Calculated properties

crystal & space group & system & method & remark & result \\
\hline
fluorinated β-Ga$_{2}$O$_{3}$(010) with 11.6×10¹⁴ F/cm² & - & ligand transfer F* + PCl3 → Cl* + PFCl2, which hands Cl to a top Ga atom (originally bonded to 3 F and 2 O), 1.37 nm² cell & HSE06-D3(BJ)//r2SCAN+rVV10 & not checked against measurements; the surface is metastable, as it has a lower form & E(most strongly bound state found) − E(separated reactants) -1.36 eV; ΔE$_{rxn}$ from the most strongly bound state found to the separated products 0.61 eV \\
Au/Rh(100), single adatom at a close-packed step & - & - & RPBE & the same calculation in r2SCAN+rVV10 missed its lab check on barriers & activation energy for adatom hopping on the upper terrace 0.474 eV; energy barrier for hops parallel to the step, at its lower edge 0.299 eV; E$_{hop}$ for descent over the step (from the upper edge) 0.546 eV; ESB for a descending hop (descent transition state relative to terrace transition state) 0.066 eV \\
the second transition state in the aqueous cleavage of the Si-H bond of SiH2(CH3)-H (a cluster model of hydrogen-rich SiC or SiCO) by HF2⁻ & - & 3 further explicit waters, etchant at 1 mol/L, associative path; at this point: Si-H breaks and H transfer & B3LYP-D4/C-PCM & - & length of the Si–H bond to the leaving group 1.775 Å; imaginary frequency (absolute value) 477 1/cm \\
indium gallium oxide (amorphous, 2 In per 1 Ga) & - & O atom (bonded to 2 In and 1 Ga at 1.83 to 2.20 Å), defect-free, quenched sample 3 & HSE06 on r2SCAN geometries & such values missed their lab check; a learned potential made the glass; the sign means little, as η is near 1 & nuclear quadrupole coupling constant C_Q of ¹⁷O -4.59 MHz \\
ZnO & - & P$_{O}$, net spin 1 μB at charge 0 and 0 μB at charge -1 & HSE06 + one-dimensional multiphonon theory & other routes probably dominate; such values missed their lab check badly, and real capture can be far faster & electron trapping cross-section at 300 K, direct multiphonon mechanism, trap charge 0 before capture 4.6e-18 cm²; electron trapping cross-section at 150 K, direct multiphonon mechanism, trap charge 0 before capture 6.8e-18 cm²; electron trapping cross-section at 450 K, direct multiphonon mechanism, trap charge 0 before capture 3.5e-18 cm²; electron trapping coefficient at 300 K via direct multiphonon emission, trap charge state 0 prior to capture 1.1e-10 cm³/s; activation energy of the electron capture cross-section near 300 K, charge state 0 -0.02 eV \\
gaseous BMe2(CH2SiMe3) & - & name: dimethyl(trimethylsilylmethyl)borane & ωB97X-D3(BJ) & - & shortest centre–ligand B–C bond distance 1.555 Å; longest B–C distance from the central atom to a ligand 1.581 Å; smallest ∠(C–B–C) 119 degrees; maximum bond angle θ(C-B-C) 121 degrees \\
RhAl & Pm$\bar{3}$m & randomly distributed Mg_Al substitutional defects, 25.0 per 100 lattice sites, or 50% of the Al sites & DFT (PBEsol) & - & DOS at E$_{F}$ 0.29 states/(eV atom) \\
H_i in amorphous SnO$_{2}$ & - & 156-atom sample no. 2 & HSE06 (relaxed in HSE06) + transition-state theory with r2SCAN prefactors & a learned potential made the glass; the activation energy is too high, to judge by measurements on In-Ga-Zn oxides & E$_{a}$ of defect diffusion in charge state +1, 100–400 °C 1.60 eV; log10 of the diffusion prefactor in cm²/s (charge +1, 100 to 400 °C) -0.7 \\
amorphous mixed oxide of indium, gallium and zinc in the atomic proportions 3:2:1 & - & Ga atom (bonded to 5 O; 3.46 Å from the defect) at an O vacancy holding one H (charge +1; as H on metal; the missing O was bonded to 3 In and 1 Ga; nearest metals In at 2.1 Å, In at 2.3 Å, In at 2.3 Å, Ga at 2.4 Å and Ga at 3.7 Å) & DFT (r2SCAN) & not checked against measurements; a learned potential made the glass; without the cell's charged background, about 0.2 eV higher per unit of positive charge; with the core hole its sign may differ & initial-state ΔBE(Ga 1s) vs. the Ga mean in the defect-free film 0.12 eV; initial-state Ga 1s core-level binding energy shift relative to the same atom in the defect-free structure 0.07 eV \\
amorphous Ga-Zn oxide (Ga:Zn = 2:1) & - & O atom (bonded to 1 Ga and 2 Zn at 1.81 to 1.94 Å), defect-free, quenched sample 6 & DFT (r2SCAN) & such values missed their lab check; a learned potential made the glass & nuclear quadrupole coupling constant C_Q of ¹⁷O 4.13 MHz; quadrupole asymmetry parameter η 0.49 \\
rutile GeO2 & P42/mnm & F on O's site next to a vacancy of O, charge 0, spin 1/2, about C2v symmetry, nucleus: O with 3 Ge at 1.87 to 1.92 Å, 4.44 Å from the atom with the most spin, mean of 2 alike & hybrid DFT (HSE06) & - & ¹⁷O A$_{iso}$ -3.60 MHz; anisotropic ¹⁷O hyperfine coupling constant b (A∥ = a + 2b) -0.52 MHz; nuclear quadrupole coupling constant of ¹⁷O 7.90 MHz; η 0.13; spin-up minus spin-down electron count in the atom's Voronoi cell 0.003 electrons; p contribution to the site's PAW-sphere spin magnetisation 0.002 electrons \\
α-Al$_{2}$O$_{3}$ (0001) (hydroxylated, bridging OH: 15.3 nm⁻²) & - & C atom (in a molecule with no bond to the surface; bonded to 3 H and Si; one of 6 alike) of intact adsorbed SiMe3(NHSiMe3), coverage 0.73 per nm² & HSE06 ΔSCF on r2SCAN+rVV10 geometries & its lab check passed, but had no case like this & E$_{B}$(C 1s) (adsorbate-free surface E$_{vac}$ = 0, calibrated to one experimental line) 288.48 eV \\
amorphous mixed oxide of indium, gallium and zinc in the atomic proportions 3:1:2 & - & O atom (bonded to 2 Ga and 1 Zn; 3.29 Å from the defect) at an O vacancy with one H 2.8 Å away (charge -1; as H on metal; the missing O was bonded to 1 In, 1 Ga and 2 Zn; the metals nearest to the vacant site are Ga at 1.5 Å, In at 1.8 Å, Zn at 2.7 Å, Zn at 2.9 Å and Zn at 3.0 Å) & LAK on r2SCAN geometries & such values missed their lab check; a learned potential made the glass; it may ionize in a larger cell; metals trap two of the electrons, and in HSE06 such forms are almost never as stable as charge +1 & nuclear quadrupole coupling constant C_Q of ¹⁷O 5.10 MHz \\
adatom-reconstructed clean Ge(111)-2×2 & - & reaction In(CH3)3(g) → In(CH3)2* + CH3* (dissociative adsorption; In(CH3)2 goes to the Ge rest atom and CH3 to the Ge adatom) at an adatom and the nearest rest atom (bare Ge and bare Ge), 1.66 nm² cell & rev-vdW-DF2//r2SCAN+rVV10 & r2SCAN+rVV10 missed its lab check on barriers & energy barrier measured from the adsorbed state 0.19 eV; TS energy vs. separated reactants -0.57 eV; reverse barrier 0.83 eV \\
hafnon (HfSiO$_{4}$) & - & V$_{Hf}$-V$_{O}$ complex, charge 0, atom: O with 1 O at 1.49 Å, 1 Si at 1.71 Å and 1 Hf at 2.37 Å, 2.3 Å from the defect & r2SCAN ΔSCF & such values missed their lab check & initial-state term of ΔE$_{B}$(O 1s) (defective minus perfect crystal) 2.45 eV \\
slab model of the monoclinic Hf$_{0.5}$Zr$_{0.5}$O$_{2}$ (111) surface (P21/c, free-standing, 6 cation layers) & - & Hf and Zr in alternate planes, bare, doped with 2 La for Hf and 1 O vacancy per 49 Å² cell, dopants in the second cation layer & r2SCAN on r2SCAN+rVV10 geometries & not checked against measurements & solution energy E$_{sol}$ of La from hexagonal La$_{2}$O$_{3}$, with release of monoclinic HfO$_{2}$ 0.085 eV per La; vacuum-level step change ΔΔE_vac (doped minus undoped, dopant side minus opposite side) -0.73 eV \\
F-terminated Si(100)-(2×1) (one F per dimer atom) & - & one impact of a neutral 50 eV Ar atom, incident along the normal, aimed at a point 0.1 Å from the highest Si atom, on a line that passes 0.59 Å from F 1.5 Å above the top and 0.10 Å from Si at the top, slab at 0 K & r2SCAN molecular dynamics & one trajectory, not a mean & largest depth attained by Ar along the inward normal from the uppermost host atom (negative above it) -0.34 Å; projectile–F distance of closest approach 1.38 Å; projectile–Si distance of closest approach 1.86 Å; maximum Si recoil energy in the slab 14.98 eV; maximum F recoil energy in the slab 27.67 eV \\
H$_{2}$O on Ru(0001) precovered with C(CH2)3 (trimethylenemethane) at 2.9 per nm² & - & 1.02 nm² cell, tmm: trimethylenemethane & r2SCAN+rVV10//rev-vdW-DF2 & the same calculation in rev-vdW-DF2 missed its lab check on clean surfaces & ΔE$_{ads}$ (negative for stable adsorption) -0.21 eV \\
polar orthorhombic (Pca21) Hf$_{0.5}$Zr$_{0.5}$O$_{2}$ with Mg on 6.25% of the cation sites and compensating vacancies on 3.12% of the O sites & - & clamped to the polar phase's (001) plane at +2% biaxial strain, in its own lowest orientation, one quasi-random Hf15Zr15Mg2O62 cell & DFT (PBEsol) & not checked against measurements & ΔE relative to the polar Pca2_1 film -13.6 meV per formula unit \\
gaseous MgEt2 & - & name: diethylmagnesium & binary-encounter-Bethe (BEB) theory on Hartree-Fock orbitals with an ωB97M-V threshold & this method missed its lab check & peak total electron-impact ionisation cross-section 15.0 Å² \\
thermal ALD of ScSi on Sc/Si-terminated ScSi(010) (axes c < a < b) from ScBr3, then SiHCl3, then H2 & - & doses: 10 Pa for 2 s then 100 Pa for 10 s then 100 Pa for 10 s, with 5 s purges & a mean-field microkinetic model on r2SCAN+rVV10//rev-vdW-DF2 (worse than guessing on published processes) & this model missed its lab check; depends on steps whose barriers are unknown; the model has no silicide that is richer in Si; some by-products' volatility is assumed; saturation is unsure, as dense layers rebuild the surface; no growth of ScSi, with solid ScCl3 favoured; that may be false, as this functional puts deposition too far uphill & net growth per cycle of scandium at a deposition temperature of 100 °C 0.00 atoms/nm²; net growth per cycle of scandium at a deposition temperature of 200 °C 0.00 atoms/nm² \\
TiN(111) terminated by a full O layer in the next N positions, with H bound to one O in three & - & band of the antisymmetric C-H stretch of CH3 bonded to Si (6 modes per cell) at the reacting site after the step O-H* + SiMe3(NMe2) → O-SiMe3* + HNMe2, 0.9 nm² cell & rev-vdW-DF2 & an idealized termination; the product may have lower forms & average length of the stretching bonds 1.102 Å \\
fluorinated bixbyite Y2O3(111), with 3.1 bridging F per nm² & - & C atom (in C2H3O2; bonded to 3 H and C) of reacted acetic acid (split into C2H3O2 (on Y) and H (on O)), coverage 0.52 per nm² & r2SCAN on r2SCAN+rVV10 geometries & other products may be lower & C Bader charge (ground state) -0.02 e; final-state Bader charge of C, including the core-hole charge -1.10 e; adsorbate Bader electron gain in the core-hole state (overstates charge transfer) 0.10 \\
dissociation step *Si(CH$_{3}$)$_{3}$ → *Si(CH$_{3}$)$_{2}$ + *CH$_{3}$ on the (0001) facet of Co & - & - & rev-vdW-DF2 & - & r(Si···C) of the scissile bond in the transition structure 2.22 Å; ν‡ (magnitude of the imaginary frequency, fixed slab) 162 1/cm; q$_{ads}$(TS), net Bader charge 0.07 e; ZPE(TS) − ZPE(reactant state) -0.04 eV \\
AlN(0001) with Al on-top site coverages θ(OH) = 0.75 and θ(H$_{2}$O) = 0.25 & - & band of the Al-O stretch of OH bonded to Al (mixed with the bend of OH bonded to Al; motion of the slab's own bonds; the higher in wavenumber of 2 such; 2 modes per cell), 1.0 nm² cell & r2SCAN+rVV10 & not checked against measurements; the slab has an unscreened polarization field; noisy force constants & IR intensity per cell from the dynamic dipole normal to the surface 280 km/mol \\
the gas-phase protolysis Mo(N(CH3)2)4 + HI → Mo(N(CH3)2)3I + HN(CH3)2 & - & - & ωB97X-D3(BJ) & - & distance between the newly bonded Mo and I atoms in the first product 2.64 Å; Mayer bond order (MBO) of the newly formed Mo–I bond in the first product 1.00; first product's Hirshfeld charge on molybdenum 0.56 e; interatomic distance R(H-N) of the newly created bond in the second product 1.01 Å; Mayer bond order between the newly bonded H and N atoms in the second product 0.98 \\
Mo(110) with adsorbed Mo(C$_{6}$H$_{6}$)$_{2}$ and no other surface species or termination layer & - & coverage 0.89 per nm², intact & vdW-DF2 & the same calculation in r2SCAN+rVV10 missed its lab check; partly dissociated, with a bond stretched by over 18% & binding energy to the surface (negative if bound) -2.02 eV \\
regular Si-Si bond with added NH near the interface of Si4O5N2 on Si(001) & - & 0.1 Å into the amorphous Si4O5N2 from interface 2 & hybrid DFT (HSE06) & one site in one model & total spin magnetization in charge state +2 0.00 Bohr magnetons \\
C-doped InAlP$_{2}$ (P-4m2, 1.4×10²¹ cm⁻³, 12.5% of In sites substituted) & - & ordered alloy, periodic array of neutral dopants, at the undoped r2SCAN lattice, site symmetry m, no spin-orbit coupling & TASK on r2SCAN geometries & not checked against measurements; another form is close in energy, and other methods may prefer it; the valence band edge is ill-defined & calculated band center of the majority-spin C p states within the gap relative to E$_{VBM}$ 0.61 eV; calculated bottom of the majority-spin C p level in the gap above the valence band edge 0.45 eV; calculated upper edge of the majority-spin carbon p level in the band gap above the valence-band maximum 0.75 eV; electron occupancy of the spin-up (majority) C p level in the gap 100 %; C character of the majority-spin C p level in the band gap 32 % \\
AlH2(iPr-amd) adsorbed on Al-terminated θ-CuAl2(001) & - & iPr-amd: N,N'-diisopropylacetamidinate & rev-vdW-DF2 & this method missed its lab check on binding energies & ΔG of adsorption at 200 °C and a pressure of 10 Pa, harmonic adsorbate model -0.19 eV; ΔG of adsorption at 300 °C and a pressure of 10 Pa, harmonic adsorbate model 0.17 eV \\
Dy2O3 & Ia-3 & Er on Dy's site, on the 8a site with 6 O neighbours at a mean 2.28 Å & DFT (r2SCAN) & this charge state isn't settled & d$_{min}$(Er–O), q = +1 2.18 Å; Er dopant offset from the lattice site at q = +1 0.10 Å \\
non-crystalline InGaZnO$_{4}$ & - & O atom (bonded to 1 In, 1 Ga and 1 Zn; 2.95 Å from the defect) at an O vacancy holding one H (charge -1; as H on metal; the missing O was bonded to 2 Ga and 1 Zn; nearest metals Ga at 1.5 Å, Ga at 1.5 Å, Zn at 2.0 Å, Zn at 3.8 Å and In at 3.8 Å) & LAK on r2SCAN geometries & such values missed their lab check; a learned potential made the glass; metals trap two of the electrons, and in HSE06 such forms are almost never as stable as charge +1 & nuclear quadrupole coupling constant C_Q of ¹⁷O 4.98 MHz \\